Simulation summary

methylated amorphous SiO2 (a model of SiOCH), with 2.8 Si-CH3 and 1.4 OH per nm², carrying the product of O-H* + MoCp2H2 → O-MoH2(C5H5)* + CpH, reaction MoH2(C5H5)* + H2 → MoH3(C5H5)* + H* (with that H on an atom that held the fragment), 1.45 nm² surface unit cell; r2SCAN+rVV10 (remark: one patch of a glass that a learned potential made; the slab may have a lower form); Bader charge of the reacting O atom at the transition state -1.47 e; Bader charge of the reacting Mo atom at the transition state 1.43 e
amorphous HfO2 with 6.7 F per nm², reaction F* + HfCl4 → Cl* + HfFCl3, 1.19 nm² cell; ωB97M-V//r2SCAN+rVV10 (remark: r2SCAN+rVV10 missed its lab check on barriers; one patch of a glass that a learned potential made; the saddle may be that of another motion; the slab has a lower form); transition-state energy (relative to the separated reactants) -1.14 eV
clean (110) surface of tungsten, reaction Ta(NtBu)(NMe2)3 → C10H26N4Ta* + H* (by C-H scission; Ta(NtBu)(NMe2)3 = (tert-butylimido)tris(dimethylamido)tantalum) at a full inhibitor layer of aniline (bound by aniline → C6H6N* + ½ H2; 2.7 per nm²), less one molecule per cell,, 1.48 nm² surface unit cell; rev-vdW-DF2//r2SCAN+rVV10 (remark: not checked against measurements; its electronic state is in doubt); activation barrier (from the adsorbed state) 0.73 eV
clean (0001) surface of ruthenium, reaction Ru(tmm)(CO)3 → C7H5O3Ru* + H* (by C-H scission; Ru(tmm)(CO)3 = tricarbonyl(trimethylenemethane)ruthenium) at a full inhibitor layer of 1-octanethiol (bound by OctSH → C8H17S* + ½ H2; 5.7 per nm²), less one molecule per cell,, 1.57 nm² surface unit cell; r2SCAN+rVV10 (remark: the inhibitors move aside, over an unknown barrier; the reference layer relaxed to a lower form); Bader charge of the reacting Ru atom at the transition state 0.14 e; Bader charge of the reacting C atom at the transition state -0.33 e; Bader charge of the reacting H atom at the transition state -0.05 e
bare TiN(100) surface, dimethylbis(methylcyclopentadienyl)hafnium adsorbed, 1.78 nm² surface unit cell; r2SCAN+rVV10 (remark: not checked against measurements); molecular adsorption energy (negative if bound) -1.22 eV
bare Cu(111), reaction [C6H6N]* + TiBr4 → Br* + [C6H6N]TiBr3 at a full inhibitor layer of aniline (bound by aniline → C6H6N* + ½ H2; 5.4 per nm²), less one molecule per cell,, 1.48 nm² cell, gas at 10 Pa; transition-state theory on rev-vdW-DF2//r2SCAN+rVV10 (remark: not checked against measurements; a lower path may exist; from a constrained structure, not a true saddle; the top may be a constrained point on the way into the layer; with estimated vibrations); Arrhenius activation energy of the reaction from the adsorbed state (400 °C) 1.59 eV; log10 of the rate constant of the reaction from the adsorbed state in s⁻¹ (400 °C) 0.8; log10 of the reaction probability per collision (400 °C) -14.0
Si(100)-(2×1), with one NH2 and one H on each dimer, and every NH2 on the same side of the row, reaction Si-H* + Hf(NEtMe)4 → Si-Hf(NEtMe)3* + HNEtMe (Hf(NEtMe)4 = tetrakis(ethylmethylamido)hafnium), 1.18 nm² cell, gas at 10 Pa; transition-state theory on HSE06-D3(BJ)//r2SCAN+rVV10 (remark: r2SCAN+rVV10 missed its lab check on sticking probabilities; a lower path may exist; crowded by its periodic images; with estimated vibrations); log10 of the net rate per site in s⁻¹, ignoring competing reactions (150 °C) -4.7; log10 of the net rate per site in s⁻¹, ignoring competing reactions (250 °C) -4.8; log10 of the net rate per site in s⁻¹, ignoring competing reactions (350 °C) -4.8; log10 of the net rate per site in s⁻¹, ignoring competing reactions (450 °C) -4.9